Simulation summary

## silicon-I, Ga at a substitutional site neighboring Sn at a substitutional site, charge 0, spin 1/2, about C3v symmetry, nucleus: Si with 3 Si at 2.34 to 2.35 Å and 1 Sn at 2.53 Å, 2.53 Å from the atom with the most spin, mean of 3 alike
r2SCAN on HSE06 geometries results
remark: probably depends on the cell's size; the isotropic part lacks core polarization
A_iso(²⁹Si): -1.06 MHz
²⁹Si anisotropic hyperfine parameter b (with A∥ = a + 2b): -3.20 MHz